Computed values

Task: estimate the PBEsol result for a neutral cobalt-on-copper antisite in Co-Ni-Cu compound CoNi$_2$Cu in P4/mmm, no. 123 (32-atom cell, chemical potentials of the pure elements).
Answer: defect formation enthalpy ΔH$_f$ 0.21 eV